Calculated properties

Task: estimate the rev-vdW-DF2 result for the reaction Ir(C2H4)2(Cp)* → Ir(cyclo[CCHCHCHCH])(C2H4)2* + H* on Ir(111) precovered with 1.2 (Cp) per nm² (1.61 nm² cell).
Answer: breaking C-H bond distance at the TS 1.46 Å, imaginary frequency of the transition state (magnitude, rigid slab) 680 cm-1, net adsorbate charge at the transition state from Bader analysis 0.03 e and ΔE$_{ZPE}$‡ for the forward reaction -0.17 eV

Q: What does rev-vdW-DF2 give for the reaction CH3CH(CH3)OH* → CH3C(CH3)OH* + H* on Ru(0001) precovered with 3.1 Me-amd per nm² (1.59 nm² cell, Me-amd: N,N'-dimethylacetamidinate) (remark: the barrier may be too high, as the path starts above the reactants' lowest state)?
A: The breaking C-H bond distance at the TS is 1.50 Å, the imaginary frequency of the transition state (magnitude, rigid slab) is 814 cm-1, the net adsorbate charge at the transition state from Bader analysis is -0.16 e and the ΔE$_{ZPE}$‡ for the forward reaction is -0.16 eV.

Q: What does rev-vdW-DF2 give for the elementary step CH$_3$OH* + * → CH$_2$OH* + H* on Rh(100)?
A: The breaking C-H bond distance at the TS is 1.45 Å, the imaginary frequency of the transition state (magnitude, rigid slab) is 816 cm-1, the net adsorbate charge at the transition state from Bader analysis is 0.00 e and the ΔE$_{ZPE}$‡ for the forward reaction is -0.16 eV.